Computed values

HSE06 run on BaCoIrCu (Cm, monoclinic) (remark: doubtful) finished: ΔE_mix vs. R3m BaIr2Cu and R3m BaCo2Cu = -83.46 meV/atom